Computed values

ωB97M-V/SMD//B3LYP-D4 with 12 explicit outer waters predicts that the HF molecule in water (singlet) has an average total IAO charge on the outer-sphere water molecules of 0.17 e.

ωB97M-V/SMD//B3LYP-D4 with 12 explicit outer waters predicts that [Sb(OH)5(H2O)] (solvent: water) (six-coordinate octahedral, total spin 0) has an average total IAO charge on the outer-sphere water molecules of 0.08 e.